DFT results

Q: What does RPBE ΔSCF on r²SCAN+rVV10 geometries give for a surface Ni atom (bonded to H and 4 Si, and to C and B of the adsorbate; 0.2 Å above the adsorbate-free surface's top heavy atom) beside intact adsorbed BMe3 on clean (010) face of orthorhombic NiSi (Pnma, shortest axis b) (coverage 0.89 per nm²) (remark: its lab check passed, but had no case like this; the thin slab distorts; the surface is metastable, as it has a lower form; its calibration, in a metal, may not carry over)?
A: The Ni 2p3/2 binding energy (referenced to the Fermi level, calibrated to one measured line) is 853.11 eV.

Q: What does PBEsol ΔSCF on r²SCAN+rVV10 geometries give for a surface Ni atom (bonded to 9 Ni, and to Ti of the adsorbate; level with the adsorbate-free surface's top heavy atom; one of 2 alike) beside the adsorbed product of the step Ti(NMe2)4 → Ti(NMe2)3* + NMe2* on bare (111)-oriented nickel surface (coverage 1.20 per nm²) (remark: its lab check passed, but had no case like this; its calibration, in a metal, may not carry over; the product may have lower forms; about the mean of a spin-split line)?
A: The Ni 2p3/2 binding energy (referenced to the Fermi level, calibrated to one measured line) is 851.83 eV.